{"compound": "CsLuSiS4", "space_group": "P212121", "method": "HSEsol", "E_form [eV per atom]": -1.59}
{"compound": "BrCLi5", "space_group": "P-6m2, hexagonal", "method": "r²SCAN", "E_form [eV per atom]": -0.25}
{"compound": "GeMgRh", "space_group": "P4/nmm, tetragonal", "method": "the learned potential PET-MAD, at its own relaxed structure and not DFT's", "volume V after geometry optimisation with a machine-learned force field [Å³ per atom]": 16.92, "formation energy from a machine learning potential at its own optimized geometries [eV per atom]": -0.600, "ML-potential decomposition energy (negative if stable, all structures relaxed with the same potential) [meV atom⁻¹]": 9}
{"compound": "C4O3Sb2", "space_group": "P-3, trigonal", "method": "r2SCAN+rVV10", "volume per atom [Å³ per atom]": 16.4}